Computed values

Q: What does ωB97M-V//ωB97X-D3(BJ) give for the dissociative attachment process e + RuHCl3 → Cl⁻ + RuHCl2 in the gas phase (remark: not checked against measurements; a ground state's spin is unsure)?
A: The thermochemical threshold energy at 0 K is -1.21 eV.

Task: estimate the HSE06 on r2SCAN geometries result for a Zn atom (bonded to 4 O at 1.96 to 2.03 Å) in amorphous mixed oxide of indium, gallium and zinc in the atomic proportions 1:1:2 (defect-free, quenched sample 5) (remark: such values missed their lab check; a learned potential made the glass).
Answer: quadrupole coupling C_Q of ⁶⁷Zn 18.4 MHz

Q: What does RPBE on r2SCAN geometries give for B interstitial at the (112) CTB in Mo (space group Im-3m) (remark: not checked against measurements; may not be converged with the cell's size)?
A: The segregation energy (on the lowest site in the fault, negative if bound) is -1.213 eV.

Task: estimate the rev-vdW-DF2 result for the reaction MoHCp2* → MoH(Cp)* + (Cp)* on Si-terminated Mo3Si(110) (remark: this method missed its lab check).
Answer: activation barrier from the adsorbed reactant 0.11 eV